We ran HSE (33% exact exchange) defect energies in mass action on GaSb grown in a hydrogen ambient (10^−0.5 bar, 700 °C, anion share 0.9) with Be at a doping level of 10^19.75 cm⁻³ and given a post-growth anneal at 550 °C (remark: in holes, at the solubility limit) and found that its log10 of the doping limit in cm⁻³ is 20.22.

When GaSb grown in a hydrogen ambient (10^−1 bar, 700 °C, anion share 0.5) with Zn at a doping level of 10^19.35 cm⁻³ and given a post-growth anneal at 700 °C is calculated with VASP (PBEsol with hybrid band edges) (remark: in holes, at the solubility limit), the log10 of the doping limit in cm⁻³ is 20.33.

When a sample of ZnTe grown at 900 °C (anion share 0.1) with 10^17 P and 10^17.5 S dopant atoms per cubic centimeter is calculated with VASP (PBEsol with hybrid band edges) (remark: in holes, at the solubility limit), the log10 of the doping limit in cm⁻³ is 19.24.

We ran HSE with 33% exact exchange on 10^19.23 cm⁻³ Be-doped CuGaSe2 from growth at 490 °C, Cu share 1 and anion share 1 (remark: in holes, at the solubility limit) and found that its log10 of the doping limit in cm⁻³ is 19.52.

We ran our DFT code (r²SCAN) on magnesium-doped CuGaO2 with a dopant concentration of 10^18 cm⁻³, annealed at 600 °C after growth at 910 °C, an anion share of 0.7, a copper share of 1 and a hydrogen partial pressure of 10^0 bar (remark: hydrogen from H2 or its compound with the anion, whichever gives it the lower chemical potential; in holes, at the solubility limit) and found that its log10 of the doping limit in cm⁻³ is 21.45.

We ran our DFT code (r²SCAN) on Tl-doped SnS (10^19.25 cm⁻³) grown at 250 °C with an anion share of 1 (remark: in holes, at the solubility limit) and found that its log10 of the doping limit in cm⁻³ is 19.77.

We ran our DFT code (r²SCAN) on WS2 grown in a hydrogen ambient (10^−3.5 bar, 1000 °C, anion share 0.75) with Nb at a doping level of 10^20.6 cm⁻³ and given a post-growth anneal at 425 °C (remark: hydrogen from H2 or its compound with the anion, whichever gives it the lower chemical potential; in holes, at the solubility limit) and found that its log10 of the doping limit in cm⁻³ is 20.78.

When BP, doped with 10^19 cm⁻³ Be, grown at 1100 °C with anion share 0.35 is calculated with VASP (PBEsol with hybrid band edges) (remark: in holes, at the solubility limit), the log10 of the doping limit in cm⁻³ is 18.87.